Crystal, Space group, System, Method, Result
ScMnGe2 (scandium manganese germanide), Pbam, (001) facet, r2SCAN, vacuum work function 4.89 eV
Dy-Ni-Cu compound Dy3Ni3Cu, Cmcm, (021) facet, RPBE, E_ads(H) from RPBE -0.56 eV; E_ads(S) from RPBE -2.727 eV; hydrogen adsorption energy minus sulfur adsorption energy calculated with the RPBE functional 2.17 eV